Simulation summary

We ran LDA on r2SCAN+rVV10 geometries on a slab model of the tetragonal ZrO<sub>2</sub> (112) surface (P42/nmc, free-standing, 8 cation layers) (both surfaces with 1 × (2 Cl in place of one O) per 37 Å² cell each, indexed to a 3.6 Å × 3.6 Å × 5.2 Å cell) (remark: not checked against measurements) and found that its bulk energy difference ΔE, parent phase minus monoclinic (P21/c) phase is 54.7 meV per cation.
When an isolated slab with 4 metal-atom layers built from bulk ferroelectric Pca21 Hf<sub>0.5</sub>Zr<sub>0.5</sub>O<sub>2</sub> in the (001) orientation (1 O²⁻ per 53 Å² in excess on the positive surface with an equal deficit on the negative surface, 1×2 cell, Hf and Zr occupying alternate planes, polar along c) is calculated with LDA on r2SCAN+rVV10 geometries (remark: not checked against measurements), the bulk energy difference ΔE, parent phase minus monoclinic (P21/c) phase is 43.9 meV per cation.
We ran r2SCAN+rVV10 on an isolated slab with 3 metal-atom layers built from bulk ferroelectric Pca21 HfO<sub>2</sub> in the (110) orientation (polar c axis, bare surfaces) (remark: not checked against measurements) and found that its bulk energy difference ΔE, parent phase minus monoclinic (P21/c) phase is 44.8 meV per cation.